DFT-HSE06 gives MgCd₂Zn₂S₅ in Imm2, orthorhombic ((001) biaxial strain, ε = +0.5%) a lowest zone-center optical phonon frequency (negative if imaginary) of 47.60 1/cm.
DFT-PBEsol gives Ba2RuZnO6 in Fm-3m (remark: not the ground state) a lowest zone-center optical phonon frequency (negative if imaginary) of 116.1 1/cm.
DFT-PBEsol gives Sr2SH2 in I4/mmm (on the lattice of Ba2SH2) a lowest zone-center optical phonon frequency (negative if imaginary) of 28.28 1/cm.
DFT-PBEsol predicts that LiSmS₂ in R3̄m, rhombohedral (+2.25% shear deformation between [0001] and [112̄0]) has a lowest zone-center optical phonon frequency (negative if imaginary) of 148.4 1/cm.
DFT-HSE06 predicts that CaMnSe2O8 in C2/m (on the lattice of CaMnS2O8) has a lowest zone-center optical phonon frequency (negative if imaginary) of -72.80 1/cm.
DFT-PBEsol predicts that WRh₄ in I4/mmm, tetragonal has a lowest zone-center optical phonon frequency (negative if imaginary) of 98.39 1/cm.
HSEsol gives MgNb2Ni3 in P4/mmm a lowest zone-center optical phonon frequency (negative if imaginary) of 97.79 1/cm.
DFT-PBEsol gives monoclinic Ag₂CO₃ (at a pressure of 10 GPa) a lowest zone-center optical phonon frequency (negative if imaginary) of 23.03 1/cm.
SevenNet-l3i5 (machine-learned potential) predicts that Sn3Si7 in I-4m2 (-1.5% uniaxial strain along [110]) has a lowest zone-center optical phonon frequency (negative if imaginary) of 41.70 1/cm.
r²SCAN+D3(BJ) predicts that TaW₃Se₇Te in P3m1, trigonal has a lowest zone-center optical phonon frequency (negative if imaginary) of 14.75 1/cm.
DFT-PBEsol gives Ti₄TaIr₃ in I4/mmm, tetragonal a lowest zone-center optical phonon frequency (negative if imaginary) of 115.2 1/cm, a phonon-limited in-plane resistivity ρab at 300 K of 28.06 μΩ·cm, a phonon-limited resistivity along the c axis at 300 K of 37.04 μΩ·cm, a λ of 0.248 and an electron mean free path at 300 K of 8.866 nm.
SevenNet-0 (machine-learned potential) gives Ta₄FeCo in I422, tetragonal (+3% shear deformation between [110] and [001]) a lowest zone-center optical phonon frequency (negative if imaginary) of 80.92 1/cm.